Simulation summary

## (101̄0) ZrCu₂Sn surface [P6₃/mmc], 11.1 Å thin film
hybrid DFT (HSE06) results
workfunction: 3.38 eV

## (101̄0) HfNbCSn surface [P6₃mc], 8.4 Å thin film
r²SCAN+SOC results
workfunction: 3.85 eV

## Sc₂Sb, thin film exposing the (101) face, roughly 7 Å in thickness, outermost Sc sites occupied by Cu
DFT (r2SCAN) results
workfunction: 4.30 eV

## Hf₃Zn₂In, thin film exposing the (101) face, thickness ≈ 12 Å, indexed as {301} in the underlying tetragonal cell, Al substituted for the outermost Zn
hybrid DFT (HSE06) results
workfunction: 3.99 eV

## (001) YSc₂Te₄ surface [C2/m], 19.2 Å thin film
r²SCAN+SOC results
workfunction: 4.68 eV

## (110) Co₄Pt₅Ni surface [P4/mmm], 7.5 Å thin film
GAM results
workfunction: 4.85 eV

## (100) ZrRuPdGa surface [I4̄m2], 8.4 Å thin film
HSEsol results
workfunction: 3.98 eV

## (100) CaMgIn surface [P4/nmm], 17.8 Å thin film
DFT-LDA results
workfunction: 3.45 eV